First-principles data

PET-MAD (a learned potential) gives a (101̄1) grain boundary in ruthenium doped substitutionally with sulfur at the site of small local atomic volume a per-defect segregation energy of -0.586 eV, a GB energy of -0.313 J m⁻² and an excess free volume of 0.828 Å.
r2SCAN meta-GGA gives a (10-11) grain boundary in Ru with C in hole 3 and C for its tight atom a per-defect segregation energy of -0.819 eV, a GB energy of -1.42 J m⁻², an excess free volume of 1.02 Å and a specific resistance γR of 0.8124 fΩ m².
LDA (SIESTA, unrelaxed, basis: double-ζ polarised) predicts that a Σ13(510) grain boundary in Mo with C in hole 1 and S for its tight atom has a specific resistance γR of 0.9904 fΩ m².
PET-MAD (a learned potential, unrelaxed) predicts that an amorphous Ti₀.₅₀(Si,Ge)0.50 contact to Si₀.₅Ge₀.₅ with Se substituted for Si at film site 6 (coordinated to 4 Ti and 2 Si, wide sample 10) has a segregation energy ΔE_seg vs. bulk of -2.11 eV.
PET-MAD (a learned potential) gives O* on the Ag(111)-supported Ni monolayer with -4% applied strain an Ead of O at 1/4 ML coverage of -4.59 eV, a differential adsorption energy of oxygen on going from 1/4 to 1/2 monolayer of -3.87 eV, an adsorption energy E_ads of the O added between 1/2 and 1 ML of -2.38 eV and a surface-normal vibrational wavenumber of O at 1/4 ML of 353 1/cm.
r2SCAN (VASP, relaxed) predicts that the S hop along Si(0)-Si(+1)-X (X = PH in place of O, Si(111)/SiO₂ interface, model E, entry #21, r(Si-Si) = 2.38 Å, θ(Si-O-Si) = 127°) has a ΔE of the hop of 0.509 eV and a hopping barrier of 2.30 eV.
r2SCAN meta-GGA predicts that the Sb-on-Si defect in atomic layer 1 (site 1, next to 4 Si atoms) of the Si/amorphous Pt₀.₅₀Si₀.₅₀ junction, sample 1 has a V_doped − V_undoped of 7.87 Å3, an E_res after dopant removal of 0.00060 eV and a magnitude of the irreversible volume change left after dopant removal of 0.23 Å3.
BEEF-vdW (Quantum ESPRESSO) gives O* on the Ir(111)-supported Co monolayer with -4% applied strain an Ead of O at 1/4 ML coverage of -2.70 eV, a differential adsorption energy of oxygen on going from 1/4 to 1/2 monolayer of -2.04 eV, an adsorption energy E_ads of the O added between 1/2 and 1 ML of -1.50 eV and a work function shift at 1/4 ML coverage of 0.67 eV.